First-principles data

BaTiP2 in R-3m | DFT (PBEsol) | DOS within ~0.2 eV of EF 0.284 states/eV per atom | mean magnitude of the group velocity on the Fermi surface 5.030 10⁵ m/s | GH 40.16 GPa | polycrystalline Young's modulus (Hill) 102.5 GPa | elastic stiffness constant C11 118.3 GPa | elastic stiffness constant C12 37.54 GPa